Calculated properties

amorphous In-Zn-O with In:Zn = 1:2, Zn atom (bonded to 4 O at 1.87 to 2.09 Å), pristine, quenched model 4
functional: r2SCAN with semicore states
remark: such values missed their lab check; a learned potential made the glass
⁶⁷Zn C_Q: -21.9 MHz

alpha-aluminum(III) oxide, gallium-zinc pair (Ga_Al–Zn_Al), charge 0, spin 1/2, about C1 symmetry, nucleus: O with 2 Al at 1.81 to 1.89 Å, 1 Zn at 1.91 Å and 1 Ga at 2.01 Å, 4.1 Å from the atom with the most spin
functional: r2SCAN on HSE06 geometries
remark: HSE06, which gave the structure, may spread the hole too far; in a test radical the isotropic part was over 25% off the all-electron value
¹⁷O isotropic hyperfine coupling constant: -17.3 MHz
electron–nuclear dipolar coupling constant T for ¹⁷O (A∥ = A_iso + 2T): -15.0 MHz